Calculated properties

Q: What does rev-vdW-DF2 give for adsorbed Si₂ on Al-terminated Al₃Ta(110)?
A: The shortest bond from adsorbate Si to surface Al is 2.50 Å, the shortest bond from adsorbate Si to surface Ta is 2.87 Å and the Si-Si bond length within the adsorbate is 2.37 Å.